the Zr-Co-Ir-Al compound ZrCoIrAl in F-43m, #216 was studied in r²SCAN, where its maximum spin moment within an atomic sphere equals 1.48 μB. Within r²SCAN, Sc4FeRh in C2/c is found to have a maximum spin moment within an atomic sphere of 2.00 μB. Within r²SCAN, Cr3P (chromium phosphide) in Pm-3n, #223 is found to have a maximum spin moment within an atomic sphere of 0.29 μB. Within r2SCAN+U, ordered Sr0.5Ca0.5CuO2 in I4/mmm, #139 is found to have a maximum spin moment within an atomic sphere of 0.54 μB. Within r²SCAN, TaNbMnFe in F-43m is found to have a maximum spin moment within an atomic sphere of 1.65 μB. Within r²SCAN, CaRuO4 (calcium ruthenium oxide) in Pbcn, #60 is found to have a maximum spin moment within an atomic sphere of 0.84 μB and an energy of the most stable non-altermagnetic spin configuration with respect to the most stable altermagnetic one of -3.3 meV per magnetic atom. Within r²SCAN, MnZr2N3 (manganese zirconium nitride) in Immm, #71 is found to have a maximum spin moment within an atomic sphere of 2.07 μB. clinoatacamite (Cu2(OH)3Cl) was studied in r2SCAN+U, where its maximum spin moment within an atomic sphere equals 0.73 μB, its mean spin-splitting energy over the uppermost 1 eV of the occupied bands equals 0.031 eV and its mean spin-splitting energy over the first 1 eV of the unoccupied bands equals 0.016 eV. Within r2SCAN+U, K2Fe(PO4)2 in P-3 is found to have a maximum spin moment within an atomic sphere of 3.90 μB. Within r²SCAN, CsGd2F7 (cesium gadolinium fluoride) in Cmmm, #65 is found to have a maximum spin moment within an atomic sphere of 6.85 μB. Within r²SCAN, AgCu2F8 in P21/c is found to have a maximum spin moment within an atomic sphere of 0.53 μB and an energy of the most stable non-altermagnetic spin configuration with respect to the most stable altermagnetic one of -1.0 meV per magnetic atom. Within r2SCAN+U, Fe2PtO6 (iron platinum oxide) in Pnnm, #58 is found to have a maximum spin moment within an atomic sphere of 3.63 μB and an energy of the most stable non-altermagnetic spin configuration with respect to the most stable altermagnetic one of -2.6 meV per magnetic atom. Within r2SCAN+U, rutile FeF2 in P42/mnm is found to have a maximum spin moment within an atomic sphere of 3.45 μB, a mean spin-splitting energy over the uppermost 1 eV of the occupied bands of 0.014 eV, a mean spin-splitting energy over the first 1 eV of the unoccupied bands of 0.020 eV and an energy of the most stable non-altermagnetic spin configuration with respect to the most stable altermagnetic one of 8.9 meV per magnetic atom. Measurements on FeF2 (P42/mnm) find an ordered moment of 4 μB (for Fe, 23 K). Within r²SCAN, Sr3V2H2O5 in Immm, #71 is found to have a maximum spin moment within an atomic sphere of 1.27 μB. Within r²SCAN, the Sc-Co-Zn compound Sc5Co4Zn in P4/mmm, #123 is found to have a maximum spin moment within an atomic sphere of 1.26 μB. the Co-Ga-Al compound Co3GaAl2 in P4/mmm, #123 was studied in r²SCAN, where its maximum spin moment within an atomic sphere equals 0.70 μB.